Calculated properties

Task: estimate the r²SCAN result for gold-197 Mössbauer spectra of half-Heusler MnAuSb.
Answer: nuclear quadrupole splitting of Au -0.05 mm/s, principal component of the electric field gradient at the gold site -0.47 ×10²¹ V/m² and ηQ(Au) 0.36

Task: estimate the r²SCAN + spin-orbit coupling result for MnCoRuAl in F-43m.
Answer: μ_orb of Mn (spins ∥ [1 −1 1]) 0.019 Bohr magnetons, μ_orb of Co (spins ∥ [1 −1 1]) 0.037 Bohr magnetons, μ_orb of Al (spins ∥ [1 −1 1]) -0.002 Bohr magnetons, μ_orb of Mn (spins ∥ [110]) 0.020 Bohr magnetons and μ_orb of Co (spins ∥ [110]) 0.039 Bohr magnetons

Task: estimate the r²SCAN + spin-orbit coupling result for FeAgAl2 in P4/mmm.
Answer: mL(Fe) with spins along the c direction 0.033 Bohr magnetons and orbital moment of Fe for a-axis magnetisation 0.042 Bohr magnetons

Task: estimate the r²SCAN + spin-orbit coupling result for ScCo2Ni4 in I4/mmm.
Answer: mL(Sc) with spins along the c direction -0.008 Bohr magnetons and orbital moment of Sc for a-axis magnetisation -0.009 Bohr magnetons

Q: What does r²SCAN+rVV10 with HSE06 band edges give for the tetragonal AlInP2(001) [zincblende (100)]/tetragonal ZnGeAs2(100) interface, lattice match 3 (remark: not checked against measurements)?
A: The VBO (AlInP2 relative to ZnGeAs2) is -0.79 eV and the CBO (AlInP2 relative to ZnGeAs2) is 0.38 eV.

Task: estimate the r²SCAN + spin-orbit coupling result for BaMn(CO3)F2 in P63/m.
Answer: magnetic anisotropy energy density 0.043 MJ/m³ and magnetocrystalline anisotropy energy 0.028 meV per magnetic atom

Q: What does DD-RSH-CAM give for Bi vacancy in SrCa2BiN in P4/mmm (remark: further charges may be stable)?
A: The charge-state transition level (+/2+) referenced to the VBM is 0.10 eV, the charge-state transition level (+/2+) under the CBM is 0.73 eV, the charge-state transition level (0/+) referenced to the VBM is 0.83 eV and the donor ionization energy (0/+) is 0.00 eV.

Task: estimate the HSE06 result for interstitial Pt in amorphous TiO2 (mean over sites) (remark: this method failed its lab check; a learned potential made the glass; the carrier often lies away from the defect).
Answer: acceptor ionization energy (-/0) 3.57 eV and charge-state transition level (-/0) under the CBM 0.67 eV

Q: What does r²SCAN give for orthorhombic beryllium silicon nitride in Pna21 (remark: signs depend on the cell's orientation)?
A: The d33 (SHG) is -0.30 pm/V.

Task: estimate the r²SCAN + spin-orbit coupling result for MnFeCo2 in Imm2.
Answer: mL(Mn) with spins along the c direction 0.012 Bohr magnetons, mL(Fe) with spins along the c direction 0.052 Bohr magnetons, orbital moment of Mn for a-axis magnetisation 0.014 Bohr magnetons and orbital moment of Fe for a-axis magnetisation 0.052 Bohr magnetons

Q: What does r²SCAN + spin-orbit coupling give for Fe3Ni4 in Immm?
A: The magnetic anisotropy energy density is 0.11 MJ/m³, the magnetocrystalline anisotropy energy is 0.0078 meV per magnetic atom, the μ₀H_K is 0.16 T, the hardness parameter κ is 0.22 and the upper limit of the energy product is 203 kJ/m³.

Q: What does r²SCAN+rVV10 give for gold-197 Mössbauer spectra of K5AuO2 in Cmcm?
A: The nuclear quadrupole splitting of Au is 0.32 mm/s, the principal component of the electric field gradient at the gold site is 2.90 ×10²¹ V/m² and the ηQ(Au) is 0.53.